Simulation summary

## aqueous [Au(C$_5$H$_7$O$_2$)(OH)]⁻ ion, linear, singlet, ligand bound by 1 C; ligand, in any protonation state: acetylacetonate
B3LYP-D4/C-PCM with 12 explicit outer waters results
mean bond length from Au to the ligand's C: 2.118 Å
mean bond length from Au to hydroxide: 2.067 Å
number of hydrogen bonds donated to the outer waters: 0.00
number of hydrogen bonds accepted from the outer waters: 7